DFT (LDA) gives Mg2Pt6B in Fm-3m a DOS within ~0.4 eV of E_F of 0.511 states/eV per atom. MS1 predicts that InAu2Ba in R-3m has a DOS within ~0.4 eV of E_F of 0.504 states/eV per atom. HISS gives Al3Cu6EuBa2 in C2/m (remark: doubtful) a DOS within ~0.4 eV of E_F of 0.411 states/eV per atom. DFT-HSE06 predicts that a Ge-on-In substitution (Ge_In) in Ga3InN4 in R3m (substitution level 1/4) (remark: doubtful: it includes the strain energy of another functional's geometry) has a ΔE_sub of 0.00 eV. DFT-HSE06 gives Zn3NiZr4 in P4/mmm (remark: doubtful: it includes the strain energy of another functional's geometry) a heat of formation of -0.26 eV per atom. r2SCAN+SOC gives SnGa2Au5La in P4/mmm a DOS within ~0.4 eV of E_F of 0.384 states/eV per atom. DFT-PBEsol gives neutral Ca on the In site (Ca_In) in InOsCa2O6 in P2_1/c (relative to the pure elements, supercell of 40 atoms) (remark: not the ground state) a defect formation enthalpy ΔH_f of -3.03 eV. DFT-r2SCAN gives Y2PoTe in P4/mmm a bulk elastic modulus of 61 GPa. DFT-PBEsol predicts that the Pd2LaBaP2 (11-20) surface in P-3m1 (4.2 Å slab) has a calculated bandgap of 0.00 eV. DFT-PBEsol predicts that GaNiPt in C2/m (remark: without LO-TO splitting) has a maximum zone-center phonon frequency (no LO-TO splitting) of 232 1/cm. MACE-MPA-0 (machine-learned potential) predicts that ZrHfSc6 in Pmm2 has a bulk elastic modulus of 56 GPa. HSE03 gives a neutral Ge vacancy in Ba4GeP in Fddd (24-atom cell) a DOS within ~0.4 eV of E_F of 0.636 states/eV per atom. DFT-r2SCAN predicts that the (010) surface of In2Al2PSb3 in Cm (4.4 Å film) has a surface formation energy of 0.47 J m⁻². DFT-HSE06 gives the Ga2CoZr (001) surface in Cmcm (9.5 Å slab) a DOS within ~0.2 eV of E_F of 0.254 states/eV per atom. DFT-r2SCAN gives N substituting for O (site 4 of 8) in Mg3Cd2Zn3O8 in Cm (1 in 16) a calculated largest energy gap near the Fermi level of 0.824 eV and a calculated energy separation between the highest filled and lowest empty states of 0.824 eV. DFT-r2SCAN gives InPtPdCa2 in C2 a transverse elastic wave velocity in the polycrystal of 2.002 km s⁻¹ and a Θ_D (elastic) of 235.5 K.